First-principles data

| crystal | symmetry | case | functional | remark | result | measured |
|---|---|---|---|---|---|---|
| K2ZrRuO6 | Amm2 | - | MACE-MPA-0 (machine-learned potential) | - | Hill-averaged shear modulus GH 27.68 GPa; polycrystalline Young's modulus (Hill) 70.16 GPa; Poisson's ratio (Hill) 0.267; longitudinal acoustic velocity (polycrystalline average) 4.865 km s⁻¹; S-wave velocity of the polycrystalline material 2.742 km s⁻¹; ΘD (elastic) 356.5 K | - |
| Fe7Co | Im-3m | - | HSE06 | - | theoretical band gap 0.00 eV | - |
| MgZrIrTl | F-43m | - | HSE06 | - | B0 141 GPa | - |
| Zn2TiGeO6 | R3 | - | SevenNet-l3i5+D3(BJ) (machine-learned potential) | without LO-TO splitting | highest phonon wavenumber at q = 0 (without LO–TO splitting) 733 cm^-1 | - |
| In6NP4As | R3 | - | SevenNet-l3i5+D3(BJ) (machine-learned potential) | - | lowest ω_opt(Γ) (< 0 if imaginary) 58.26 cm^-1 | - |
| ZrIrPdAl | F-43m | - | PET-MAD-S 1.6 (machine-learned potential) | - | heat of formation -0.89 eV atom⁻¹ | - |
| Zr5W | C2/m | in the unit cell of Ta5W | r2SCAN | - | mean nearest-neighbor separation 2.759 angstrom; average distance from the Zr site to its first coordination shell 3.016 angstrom | - |
| Ti2NbAu | P4/mmm | on the lattice of Zr2NbAu | r2SCAN | - | DOS within ~0.2 eV of EF 1.206 states/eV per atom; Fermi velocity averaged over the Fermi surface 3.058 10⁵ m/s | - |
| Mo2Al | P-3m1 | - | HSE03 | - | theoretical band gap 0.00 eV | - |
| Pt4PdAu | P2/m | - | r2SCAN | - | cell volume per atom 15.6 Å³ per atom | - |
| 15R-silicon carbide | - | -1.6% axial strain in the [11-20] direction | HSE06 | - | lattice parameter along the a axis 3.069 angstrom; unit cell dimension c 37.75 angstrom; density ρ 3.276 g cm⁻³; mean nearest-neighbor separation 1.869 angstrom; shortest C nearest-neighbour distance 1.868 angstrom; maximum first-shell C–neighbour separation r_max 1.889 angstrom | unstrained SiC (15R, R3m): density 3.21 g/cm³; unstrained SiC (15R1 (cchch stacking), R3m): a = 3.073, c = 37.7 Å (hexagonal axes) |
| LiLaAg2 | R-3m | - | PET-OMAD-S (machine-learned potential) | - | elastic stiffness c44 17.20 GPa; Poisson's ratio (Hill) 0.365; longitudinal acoustic velocity (polycrystalline average) 3.245 km s⁻¹; S-wave velocity of the polycrystalline material 1.498 km s⁻¹; ΘD (elastic) 176.7 K | - |
| Zn4InGaO7 | P63/mmc | +2.4% biaxial strain in the (0001) plane | PBEsol | - | E(ε) − E(0) 10.39 meV per atom; half-trace of the in-plane stress tensor (compression negative) 5.672 GPa | - |
| CsLiH4N2 | Pm | - | r2SCAN | doubtful | directional harmonic mean hole mass ⟨1/mh*⟩⁻¹ 1.470 m_0 | - |
| LaYH4 | P4/nmm | superlattice with a 2 + 2 repeat | SevenNet-l3i5 (machine-learned potential) | - | heat of formation -0.65 eV atom⁻¹ | - |
| SrCaTi2SnO8 | Cm | - | HSE06 | - | theoretical band gap 4.67 eV | - |